Computed values

We ran r²SCAN+rVV10 shifted to the HSE06 gap on C8H16Br4S2Te (space group P2_1/c, no. 14) and found that its refractive index n at 33° from [100] (λ = 589 nm) is 2.32, its refractive index n for 589 nm light polarised at 53° to the c axis is 2.42 and its nb(589 nm) is 2.50.
When Cl9Cs3Eu2 (space group P-3m1, no. 164) is calculated with r²SCAN+rVV10, the net magnetization is 0.9 Bohr magnetons per atom.
When Al4LuNi (space group Cmcm, no. 63) is calculated with r2SCAN meta-GGA, the absorptive part ε2 of the interband dielectric function averaged from 800 to 2500 nm is 38.
When Ca2CuPd3Sn4 (space group P-4m2, no. 115) is calculated with r2SCAN meta-GGA, the volume-normalised absorption cross-section of a small spherical particle in water over 400–700 nm is 34 μm²/μm³ and the volume-normalised absorption cross-section of a small spherical particle in water over 700–1350 nm is 4.5 μm²/μm³.
We ran r2SCAN meta-GGA on RhTi2V (space group P4/mmm, no. 123) and found that its reflection dip wavelength λ_dip is 450 nm and its reflectance R(λ_dip) is 46 %.
We ran r2SCAN meta-GGA on AgTi8Zn3 (space group P4/mmm, no. 123) and found that its bare intraband plasma frequency ħω_p is 3.07 eV, its minimum unscreened plasma energy over polarizations is 2.41 eV, its lowest plasmon energy ħω_pl is 15.12 eV, its total solar absorptance of an opaque surface is 42 %, its luminous transmittance of a 10 nm thick film is 17 % and its spectral width of the hyperbolic regime is 0.00 eV.
When Br4ClCs (space group I4_1/amd, no. 141) is calculated with r²SCAN+rVV10, the mean Bader effective charge QB of Cs is 0.88 e, the mean Bader effective charge QB of Br is -0.13 e and the mean Bader effective charge QB of Cl is -0.38 e.
We ran r2SCAN meta-GGA on B2Bi24O39 (space group P1, no. 1) and found that its formation energy is -1.4 eV per atom.